Compound; Symmetry; Theory; Volume per atom [A^3/atom]
La3Y3TaNbO14; P1; PBEsol; 13.7